Computed values

formula & system & theory & remark & shortest Hf–N bond length [Å] & d_max(Hf–N) [Å] & shortest Hf–C bond length [Å] & d_max(Hf–C) [Å] & d(Hf–Ge_surf) [Å] & vertical distance above the highest heavy atom of the adsorbate-free surface [Å] \\
\hline
bare Si0.5Ge0.5(100), with buckled dimers (p(2×2)) & Hf atom (bonded to 3 N and 5 C, and to Ge of the surface) of intact adsorbed HfCp(NMe2)3, coverage 0.82 per nm² & r²SCAN+rVV10 & one random arrangement of the alloy; partly dissociated, with a bond stretched by over 18%; at best metastable, as a reacted form is lower & 2.05 & 2.45 & 2.46 & 2.58 & 3.01 & 2.5 \\